one Br atom on free-standing monolayer 1H-MoS2 with one S vacancy in the upper face, where it lands from above / r2SCAN+rVV10 / harmonic frequency of the adsorbate's highest mode (frozen substrate) 167 cm^-1 / harmonic frequency of the adsorbate's 2nd highest mode (frozen substrate) 162 cm^-1 / guest harmonic frequency ω (mode 3 in descending order, sheet held stationary) 121 cm^-1